We ran DFT-r2SCAN on CaSc5 in Cm and found that its elastic constant C11 is 81.4 GPa, its elastic constant C12 is 23.2 GPa, its elastic constant C13 is 27.3 GPa, its elastic constant C22 is 91.6 GPa, its elastic constant C23 is 28.3 GPa and its elastic constant C33 is 86.2 GPa.
We ran DFT-r2SCAN on TiFeRuIr in F-43m, No. 216 and found that its elastic constant C11 is 388 GPa, its elastic constant C12 is 168 GPa and its elastic constant C44 is 127 GPa.
When Mg6InSn2 in Immm, No. 71 is calculated with DFT-r2SCAN, the elastic constant C11 is 70.3 GPa, the elastic constant C12 is 38.8 GPa, the elastic constant C13 is 28.4 GPa, the elastic constant C22 is 64.1 GPa, the elastic constant C23 is 30.3 GPa and the elastic constant C33 is 88.0 GPa.
When RhGeSe in P21, No. 4 is calculated with DFT-r2SCAN, the elastic constant C11 is 236 GPa, the elastic constant C12 is 71.4 GPa, the elastic constant C13 is 73.9 GPa, the elastic constant C22 is 278 GPa, the elastic constant C23 is 66.0 GPa and the elastic constant C33 is 239 GPa.
We ran DFT-r2SCAN on GdZnGe in P63/mmc, No. 194 and found that its elastic constant C11 is 180 GPa, its elastic constant C12 is 47.5 GPa, its elastic constant C13 is 51.1 GPa, its elastic constant C33 is 107 GPa and its elastic constant C44 is 70.0 GPa.
We ran DFT-r2SCAN on Ba4Ag3Te in Pm, No. 6 and found that its elastic constant C11 is 34.7 GPa, its elastic constant C12 is 16.8 GPa, its elastic constant C13 is 14.0 GPa, its elastic constant C22 is 37.0 GPa, its elastic constant C23 is 21.6 GPa and its elastic constant C33 is 37.1 GPa.
When Ba2CoInO5 in P21 is calculated with r2SCAN+U, the elastic constant C11 is 174 GPa, the elastic constant C12 is 50.2 GPa, the elastic constant C13 is 52.7 GPa, the elastic constant C22 is 109 GPa, the elastic constant C23 is 71.9 GPa and the elastic constant C33 is 85.1 GPa.
We ran DFT-r2SCAN on La2FeB10 in Pbam and found that its elastic constant C44 is 134 GPa, its elastic constant C55 is 133 GPa and its elastic constant C66 is 201 GPa.
We ran DFT-r2SCAN on Zr2MnNi9 in P4/mmm, No. 123 and found that its elastic constant C11 is 271 GPa, its elastic constant C12 is 136 GPa, its elastic constant C13 is 143 GPa, its elastic constant C33 is 261 GPa, its elastic constant C44 is 111 GPa and its elastic constant C66 is 106 GPa.
We ran r2SCAN+rVV10 on lead(II) telluride (PbTe) in Pm-3m, No. 221 and found that its elastic constant C11 is 66.5 GPa, its elastic constant C12 is 36.5 GPa and its elastic constant C44 is 11.6 GPa.
We ran DFT-r2SCAN on VFe2Pd6 in Fmmm, No. 69 and found that its elastic constant C11 is 213 GPa, its elastic constant C12 is 161 GPa, its elastic constant C13 is 129 GPa, its elastic constant C22 is 234 GPa, its elastic constant C23 is 159 GPa and its elastic constant C33 is 211 GPa.
We ran r2SCAN+rVV10 on C13H18O2 in P-1, No. 2 and found that its elastic constant C44 is 8.0 GPa, its elastic constant C55 is 6.3 GPa, its elastic constant C66 is 10.3 GPa, its elastic constant C14 is 2.8 GPa, its elastic constant C15 is 1.0 GPa and its elastic constant C16 is 3.7 GPa.
When Sr2CaO3 in Fddd, No. 70 is calculated with DFT-r2SCAN, the elastic constant C44 is 60.6 GPa, the elastic constant C55 is 69.9 GPa and the elastic constant C66 is 61.5 GPa.
When Sc5Ag4Ga in P4/mmm is calculated with DFT-r2SCAN, the elastic constant C11 is 116 GPa, the elastic constant C12 is 72.5 GPa, the elastic constant C13 is 75.9 GPa, the elastic constant C33 is 116 GPa, the elastic constant C44 is 53.5 GPa and the elastic constant C66 is 50.2 GPa.
When Ba2BiGeS5 in Cmc21, No. 36 is calculated with r2SCAN+rVV10, the elastic constant C11 is 118 GPa, the elastic constant C12 is 28.9 GPa, the elastic constant C13 is 33.6 GPa, the elastic constant C22 is 64.6 GPa, the elastic constant C23 is 29.8 GPa and the elastic constant C33 is 49.6 GPa.
When Y2Co2Ga3 in C2/m, No. 12 is calculated with DFT-r2SCAN, the elastic constant C44 is 81.8 GPa, the elastic constant C55 is 55.9 GPa, the elastic constant C66 is 34.9 GPa, the elastic constant C15 is -3.5 GPa, the elastic constant C25 is 3.4 GPa and the elastic constant C35 is 25.1 GPa.